With r2SCAN+rVV10, we obtain for interstitial O (O_i) in As2Se3 in C2/m, no. 12 a d_min(O–As), q = 0 of 1.75 angstrom and a d_min(O–As), q = -2 of 1.77 angstrom. With r2SCAN+rVV10, we obtain for interstitial O (O_i) in monoclinic As2Te3 (remark: this charge state isn't settled) a d_min(O–As), q = 0 of 1.75 angstrom and a d_min(O–As), q = -1 of 1.69 angstrom.